YZn2Sn (P4/mmm) was studied in r2SCAN, where its Sn-site Vzz equals 19.9 ×10²¹ V/m² and its electric field gradient asymmetry η at the tin nucleus equals 0.00.